Simulation summary

- GeSb2Te4 [I-4m2, No. 119]: PET-MAD-S 1.6 (machine-learned potential) (remark: doubtful: it includes the strain energy of another functional's geometry) total-energy difference E − E_R-3m -22.31 meV per atom
- L10 NiFe [P4/mmm]: LDA (VWN) (remark: doubtful: it includes the strain energy of another functional's geometry) total-energy difference E − E_R-3m -99.50 meV per atom